First-principles data

Task: estimate the DFT (r2SCAN) result for the (101) surface of K3Ta(O2)4 (space group I-42m).
Answer: ionization energy 4.2 eV

Q: What does r²SCAN+rVV10 give for Sc3RuC4 (space group Immm)?
A: The ρ is 5.16 g/cm^3, the energy relative to competing phases is -99 meV/atom, the cohesive energy per atom is 6.88 eV/atom and the density of states at the Fermi level is 0.31 per eV per atom.

Q: What does r²SCAN+rVV10 give for the (311) surface of HfZr2Rh3 (space group Cmcm)?
A: The workfunction is 4.2 eV.

Q: What does hybrid DFT (HSE06) give for Tl2MgF8 (space group C2/m)?
A: The calculated energy gap is 4.3 eV.

Q: What does DFT (r2SCAN) give for the (211) surface of Ta4NiAl (space group P4/mcc)?
A: The adsorption energy E_ads of F at the r2SCAN level is -2.304 eV.

Task: estimate the an optimally tuned hybrid (PBE-based) result for K2ZnTe2 (space group Ibam).
Answer: SR exact-exchange weight from optimal tuning 40.5 % and spread of the Wannier function used for tuning 3.01 Å²

Task: estimate the DD-r²SCANH with spin-orbit coupling result for CdZn2O3 (space group Cmc2_1).
Answer: calculated energy gap 2.3 eV

Q: What does DFT (r2SCAN) give for SmCuSn (space group P63mc)?
A: The rigidity modulus is 53 GPa and the E is 130 GPa.

Q: What does DFT (r2SCAN) give for the (101) surface of Fe3Ni6Ga (space group P2_1/m)?
A: The workfunction is 4.3 eV.

Task: estimate the DFT (r2SCAN) result for the (10-10) surface of AlTi4N3 (space group P63/mmc).
Answer: adsorption energy E_ads of F at the r2SCAN level -2.186 eV

Task: estimate the DFT (r2SCAN) result for ScMg3Zn4 (space group P4/mmm).
Answer: rigidity modulus 38 GPa and E 95 GPa

Q: What does r²SCAN+rVV10 give for Bi6VO12 (space group R-3)?
A: The rigidity modulus is 21 GPa and the E is 59 GPa.